formula  symmetry  theory  remark  result
AsF5K2O  I4mm  r2SCAN  -  mean electronic relative permittivity 2.040; long-wavelength refractive index (mean over directions) 1.428; birefringence (extraordinary less ordinary index) 0.018
Cl2Cs2I2Pb  I4/mmm  r2SCAN  doubtful: two programs disagree under PBEsol  mean electronic relative permittivity 3.390; long-wavelength refractive index (mean over directions) 1.841
CaMgO8Y4  Amm2  r2SCAN  -  mean electronic relative permittivity 3.847; long-wavelength refractive index (mean over directions) 1.961
BaO2Zn  P3_121  PBEsol+D3(BJ)  -  mean electronic relative permittivity 4.245; long-wavelength refractive index (mean over directions) 2.060; birefringence (extraordinary less ordinary index) 0.014